Compound, Symmetry, System, Method, Remark, Result
NiPd2Te6, C2/m, "(010) slab, 4.0 Å thick film", GGA-PBEsol, -, DOS within ~0.2 eV of EF 0.559 states/eV per atom
PbSr2B3P3O15, C2, -, r²SCAN, doubtful, hole effective mass (harmonic mean over directions) 1.673 m0
Fe3MnNi4, I4/mmm, -, PET-OMat-S (machine-learned potential), -, GH 76.94 GPa; E_Hill 193.3 GPa; highest zone-center phonon frequency of the computed cell 301.0 cm⁻¹; Voigt-Reuss-Hill Poisson ratio ν_VRH 0.257; isotropic aggregate VP 5.285 km s⁻¹; polycrystalline transverse sound velocity 3.024 km s⁻¹
Ti6SnGePt, P-6, -, HISS, -, average volume per atom 17 Å3/atom